Simulation summary

Ru(chd) adsorbed on Ru(0001) precovered with 7.5 CO per nm², 1.59 nm² cell, chd: 1,3-cyclohexadiene; RPBE//rev-vdW-DF2 (remark: the same calculation in rev-vdW-DF2 missed its lab check on clean surfaces); formation energy referenced to solid Ru and gas-phase CH₄ and H₂: 8.32 eV
amorphous InGaZnO₄ with one added water molecule (intact or forming two hydroxyl groups), at a site beside a void where it rests at charge 0 as two hydroxyls, with O bonded to Ga at 1.87 Å, In at 2.23 Å, and O bonded to Zn at 1.99 Å, In at 2.12 Å, Fermi level at the conduction band minimum, against water vapour; HSE06 (relaxed in HSE06) (remark: a learned potential made the glass; not checked against measurements, and a related check on crystals missed; without dispersion; one site in one model); formation energy in charge state 0: -0.74 eV
Mo(321) with adsorbed BBB; rev-vdW-DF2 (remark: this method missed its lab check); ΔEf [BH₃(g)/H₂(g) reference]: -4.79 eV